Calculated properties

Hf4CN2 [I-4m2] by PET-OMAD-S (machine-learned potential) (remark: without LO-TO splitting) => top zone-centre optical mode 592 cm-1
BTaO4 [I41/amd], (100) surface, 9.3 Å film by GGA-PBE => theoretical VBM–CBM gap 3.04 eV